Simulation summary

An In atom (bonded to 5 O; 2.71 Å from the defect) at an O vacancy holding one H (charge +1; as H on metal; the missing O was bonded to 1 In and 2 Ga; nearest metals Ga at 1.9 Å, Ga at 1.9 Å, In at 2.7 Å, Zn at 3.4 Å and In at 3.5 Å) in a-InGaZnO (In:Ga:Zn = 1:3:2) was studied in HSE06 on r²SCAN geometries (remark: such values missed their lab check, which had only other elements; a learned potential made the glass), where its quadrupole coupling C_Q of ¹¹⁵In equals 446 MHz.
Within r²SCAN+rVV10 on rescaled rev-vdW-DF2 geometries, H at a subsurface interstitial site of Ir(111) (adsorbate density 15.5 H nm⁻² (9/cell), lowest-energy subsurface position of the weakest-bound atom for depths down to 2.15 Å, remaining adsorbates on the surface) (remark: the same calculation in rev-vdW-DF2 missed its lab check on pure metals) is found to have an energy relative to H on the surface of 1.11 eV.
Within r²SCAN+rVV10, Mg/W co-substituted Pca2₁ ZrO₂ (Mg on 3.12% of cation sites, W on 3.12% of cation sites) (zero stress, one Zr₃₀MgWO₆₄ special quasirandom structure (SQS)) is found to have a mean static permittivity (at fixed strain) of 25.8, a static permittivity along the long axis a (at fixed strain) of 21.8, a static permittivity along b (at fixed strain) of 27.4 and a static permittivity along the polar axis c (at fixed strain) of 28.1.
Within ωB97M-V//ωB97X-D3(BJ), the unimolecular decomposition of FeCl(CO)₂(g) to Fe(CO)₂(g) and Cl(g) (remark: not checked against measurements; the double hybrid and the other functionals disagree; a ground state's spin is unsure) is found to have a bond dissociation energy at 0 K of 4.28 eV.
Si2 adsorbed on Si-terminated CoSi2(111) was studied in optB88-vdW//rev-vdW-DF2 (remark: the same calculation in rev-vdW-DF2 missed its lab check), where its formation energy (against SiH4(g) and H2(g)) equals 0.19 eV.
gaseous CHClBrI (name: bromochloroiodomethane) was studied in ωB97M-V//ωB97X-D3(BJ), where its vertical ionization energy equals 9.72 eV.
Within transition-state theory on optB88-vdW//r²SCAN+rVV10 (no better than guessing on published processes), the initial uptake of tricarbonyl(trimethylenemethane)ruthenium after the inhibitor (dimethylamino)trimethylsilane (100 Pa; a full layer wherever it stays) on bare Ru(0001) versus 4H-SiC(0001), with one OH on each top Si atom (partial pressure of the precursor: 10 Pa) (remark: r2SCAN+rVV10 missed its lab check on sticking probabilities; first steps on ideal surfaces, not a film's selectivity; this approach missed its lab check on selectivity; uptake on Ru(0001) is rough; uptake on hydroxylated SiC may be too high) is found to have a log10 of the uptake rate on Ru(0001) over that on hydroxylated SiC (150 °C) of 4.4, a log10 of the uptake rate on Ru(0001) over that on hydroxylated SiC (250 °C) of 3.2 and a log10 of the uptake rate on Ru(0001) over that on hydroxylated SiC (350 °C) of 2.4.
one Sc atom on a free-standing octahedral (1T) ZrS₂ monolayer missing one S atom from its upper face (adsorbed state for incidence from below) was studied in r²SCAN+rVV10, where its Bader charge of Sc equals 1.61 e, its shortest Sc-S distance equals 2.38 Å and its shortest Sc-Zr distance equals 3.38 Å.
Within transition-state theory on ωB97M(2)//ωB97M-V, the gas-phase reaction CoCp(CO)2 + NH3 → Co(NH2)(CO)2 + CpH (remark: not checked against measurements; the saddle lies below the separated products; far from the other functionals; a ground state's spin is unsure; the products need a change of spin; the barrier from the reactants' complex may be much higher) is found to have a log10 of the rate per molecule in s⁻¹ under 100 Pa of the co-reactant (200 °C) of -29.9, a log10 of the rate per molecule in s⁻¹ under 100 Pa of the co-reactant (300 °C) of -22.9 and a log10 of the rate per molecule in s⁻¹ under 100 Pa of the co-reactant (400 °C) of -18.0.
Within RPBE//r²SCAN+rVV10, the reaction Ru(dmbd)(CO)3 → C9H9O3Ru* + H* (dissociative adsorption; dmbd = 2,3-dimethylbutadiene) on Ru(0001) with O adatoms occupying one in four hcp hollows in a (2×2) array (cell cross-section 1.01 nm² parallel to the surface) (remark: r2SCAN+rVV10 missed its lab check on barriers; a higher saddle may lie on the way) is found to have an activation barrier (from the adsorbed state) of 2.03 eV, a transition-state energy (relative to the separated reactants) of 1.76 eV and a reverse barrier of 0.22 eV.
Within LC-ωPBE-D3(BJ)/SMD//B3LYP-D4, In–O bond cleavage in In(OH)₂(H₂O)-OIn(OH)₂(H₂O) (a cluster model of In₂O₃) by H₂O₂ in aqueous solution with the reagent's O–O bond left intact (3 additional explicit water molecules, 1 M etchant, pathway in which the metal first binds the incoming group) (remark: this method missed its lab check; includes the metal's uptake of water; the metal may hold too few waters; forms with a further bridge, which can be much lower, were left out) is found to have a Gibbs energy of the product complex relative to the separated reactants (25 °C) of -5.1 kJ/mol.
Within r²SCAN on HSE06 geometries, the C_N defect in wurtzite aluminum nitride (P6₃mc, hexagonal) (charge +2, spin 1/2, about Cs symmetry, nucleus: Al with 3 N at 1.84 to 1.89 Å and 1 C at 2.30 Å, 2.3 Å from the atom with the most spin, mean of 2 alike) (remark: this charge is never the stable one; the ground state is unsure) is found to have a quadrupole coupling eQVzz/h of ²⁷Al of 15.9 MHz and a net spin on the atom (in its Voronoi cell) of 0.049 electrons.
the gas-phase reaction BH2(iBu) → BH2 + iBu was studied in a collision-limit estimate on ωB97M(2)//PBE0-D3(BJ) (remark: not checked against measurements), where its log10 of an upper bound on the high-pressure rate constant in s⁻¹ (200 °C) equals -29.4, its log10 of an upper bound on the high-pressure rate constant in s⁻¹ (300 °C) equals -21.0 and its log10 of an upper bound on the high-pressure rate constant in s⁻¹ (400 °C) equals -15.1.
HfCp2Me2 adsorbed on Si(100)-(2×1), with one H on each dimer atom (associative (non-dissociative) adsorption at 0.85 nm⁻²) was studied in ωB97M-V//r²SCAN+rVV10 (remark: not checked against measurements), where its adsorption energy (negative if bound) equals -0.68 eV.
Within rev-vdW-DF2//r²SCAN+rVV10, the reaction Hf(MeCp)2Me(OMe) → Hf(MeCp)2(OMe)* + Me* (Hf(MeCp)2Me(OMe) = methoxo(methyl)bis(methylcyclopentadienyl)hafnium) on clean TiN(100) surface (cell footprint 1.16 nm²) (remark: not checked against measurements) is found to have a reaction energy (from the separated reactants to the adsorbed products) of -1.25 eV.
COS adsorbed on amorphous SiO2 with 4.1 OH per nm² (coverage 0.69 per nm², intact) was studied in r²SCAN+rVV10 (remark: one small patch, and a learned potential made the glass; the surface is metastable, as it has a lower form), where its net Bader charge on the adsorbate equals 0.01 e and its vacuum level shift on adsorption equals 0.09 eV.